First-principles data

Calculations on BaLi₂O₇V₂ (R32) with r²SCAN yield a n(Ba 5p) per atom summed over filled states of 6.0, a normalized first moment of the occupied Ba 5p projected density of states about the VBM of -9.78 eV, a n(V 3d) per atom summed over filled states of 2.9, a normalized first moment of the occupied V 3d projected density of states about the VBM of -2.67 eV, a n(O 2p) per atom summed over filled states of 5.0 and a normalized first moment of the occupied O 2p projected density of states about the VBM of -1.61 eV.
With r²SCAN+U, we obtain for RbNaNpCl6 (P-31c) a n(Rb 4p) per atom summed over filled states of 6.0, a normalized first moment of the occupied Rb 4p projected density of states about the VBM of -8.70 eV, a n(Np 6d) per atom summed over filled states of 2.1, a n(Np 5f) per atom summed over filled states of 3.8, a normalized first moment of the occupied Np 5f projected density of states about the VBM of -0.71 eV and a n(Cl 3p) per atom summed over filled states of 5.4.
With r²SCAN+U, we obtain for LaMn₄O₁₂Sr₃ (Pmm2) a n(La 5d) per atom summed over filled states of 1.1, a lanthanum 5d band centre (filled states only, Fermi level at zero) of -3.48 eV, a n(La 4f) per atom summed over filled states of 0.2, a lanthanum 4f band centre (filled states only, Fermi level at zero) of -2.46 eV, a n(Mn 3d) per atom summed over filled states of 4.8 and a manganese 3d band centre (filled states only, Fermi level at zero) of -4.57 eV.
Calculations on HfRhRuZr (F4̄3m) with r²SCAN yield a n(Rh 4d) per atom summed over filled states of 8.3 and a rhodium 4d band centre (filled states only, Fermi level at zero) of -3.50 eV.
Calculations on EuO₄Re (Cmcm) with r²SCAN yield a n(O 2p) per atom summed over filled states of 4.8 and an oxygen 2p band centre (filled states only, Fermi level at zero) of -4.96 eV.
With r²SCAN, we obtain for CuF₆GaSr (C2) a n(F 2p) per atom summed over filled states of 5.7 and a normalized first moment of the occupied F 2p projected density of states about the VBM of -6.53 eV.
With r²SCAN+U, we obtain for Rb2KCrF6 (I4/m) a n(Rb 4p) per atom summed over filled states of 6.0, a normalized first moment of the occupied Rb 4p projected density of states about the VBM of -9.25 eV, a n(K 3p) per atom summed over filled states of 6.0, a normalized first moment of the occupied K 3p projected density of states about the VBM of -11.73 eV, a n(Cr 3d) per atom summed over filled states of 3.9 and a normalized first moment of the occupied Cr 3d projected density of states about the VBM of -2.06 eV.
With r²SCAN, we obtain for Ga₂NiRh₃ (P4/mmm) a n(Ga 4p) per atom summed over filled states of 2.1 and a gallium 4p band centre (filled states only, Fermi level at zero) of -4.54 eV.
With r²SCAN, we obtain for ILi₇N₂ (R3m) a n(N 2p) per atom summed over filled states of 5.0, a normalized first moment of the occupied N 2p projected density of states about the VBM of -0.66 eV, a n(I 5p) per atom summed over filled states of 5.6 and a normalized first moment of the occupied I 5p projected density of states about the VBM of -3.66 eV.
Calculations on InLa₂Rh₅Zn₂ (P4/mbm) with r²SCAN yield a n(Zn 3d) per atom summed over filled states of 9.9, a zinc 3d band centre (filled states only, Fermi level at zero) of -7.29 eV, a n(In 5s) per atom summed over filled states of 1.1, an indium 5s band centre (filled states only, Fermi level at zero) of -5.91 eV, a n(In 5p) per atom summed over filled states of 2.1 and an indium 5p band centre (filled states only, Fermi level at zero) of -2.61 eV.
Calculations on BaAg2GeF8 (P2/m) with r²SCAN yield a n(Ge 4p) per atom summed over filled states of 0.7, a normalized first moment of the occupied Ge 4p projected density of states about the VBM of -6.60 eV, a n(F 2p) per atom summed over filled states of 5.7 and a normalized first moment of the occupied F 2p projected density of states about the VBM of -4.20 eV.
Calculations on Sr6Ge2N (P21/c) with r²SCAN yield a n(Ge 4s) per atom summed over filled states of 1.7, a germanium 4s band centre (filled states only, Fermi level at zero) of -7.16 eV, a n(Ge 4p) per atom summed over filled states of 4.3, a germanium 4p band centre (filled states only, Fermi level at zero) of -0.82 eV, a n(N 2p) per atom summed over filled states of 4.9 and a nitrogen 2p band centre (filled states only, Fermi level at zero) of -1.83 eV.